Calculated properties

Calculations on interstitial H near the a-Al2O3/a-InGa3Zn2O8 interface (depth of 1.4 Å in amorphous InGa3Zn2O8 from interface 2, 1 O neighbor(s) in charge state +1, 2 Ga neighbor(s) in charge state -1, E_F = E_VBM of a-InGa3Zn2O8, referenced to molecular H2) with DFT (r2SCAN) (remark: one site in one model; not checked against measurements) yield an E^f (q = +1) of -1.99 eV, an E^f (q = 0) of 2.30 eV and an E^f (q = -1) of 3.39 eV.

With hybrid DFT (HSE06), we obtain for SrPdCd2 [Cmcm] (DFT-r2SCAN optimised structure, a_0 < c_0 < b_0) a ρ₀λ product along a (constant mean free path approximation) of 14.3 ×10⁻¹⁶ Ω m², a product of bulk resistivity and electron mean free path for current along b, with constant mean free path of 24.7 ×10⁻¹⁶ Ω m², a c-axis ρ₀λ figure of merit in the constant-mean-free-path approximation of 11.1 ×10⁻¹⁶ Ω m² and a ratio λ/⟨σ⟩ of mean free path to direction-averaged conductivity (constant λ) of 15.0 ×10⁻¹⁶ Ω m².